Crystal & Space group & Method & Remark & Magnetic moment per atom [μB per atom] \\
\hline
rhombohedral RaCsF$_{3}$ & R3c, No. 161 & r²SCAN & - & 0.00 \\
rhombohedral SnZrO$_{3}$ & R-3, No. 148 & r2SCAN+rVV10 & - & 0.00 \\
rhombohedral ScKS$_{2}$ & R-3m, No. 166 & r2SCAN+rVV10 & - & 0.00 \\
trigonal Na$_{2}$SO$_{3}$ & P-3, No. 147 & r²SCAN & - & 0.00 \\
ZrNbZn4 & F-43m & r²SCAN & - & 0.00 \\
orthorhombic PbI$_{2}$ & Pca2$_{1}$, No. 29 & r2SCAN+rVV10 & - & 0.00 \\
cubic AlYb$_{3}$N & Pm-3m, No. 221 & r²SCAN & the magnetic order is undecided & 0.00 \\
orthorhombic Ag$_{2}$Se & Pbcm, No. 57 & r²SCAN & - & 0.00 \\
orthorhombic TaHgS$_{2}$ & Pmc2$_{1}$, No. 26 & r2SCAN+rVV10 & - & 0.00 \\
UZrO5 & Cmcm & r2SCAN+rVV10 & - & 0.00 \\
cubic YTlCs$_{2}$Br$_{6}$ & Fm-3m, No. 225 & r2SCAN+rVV10 & - & 0.00 \\
cubic Ir$_{4}$Ba$_{3}$Ge$_{4}$ & I-43m, No. 217 & r²SCAN & - & 0.00 \\
hexagonal PbAl$_{5}$Ba$_{5}$ & P-6m2, No. 187 & r²SCAN & - & 0.00 \\
Ba3RhN3 & Cmcm & GGA-PBEsol & - & 0.00 \\
tetragonal Al$_{2}$Ag & I4/mcm, No. 140 & r²SCAN & - & 0.00 \\
tetragonal InAcSr & I4mm, No. 107 & GGA-PBEsol & - & 0.00 \\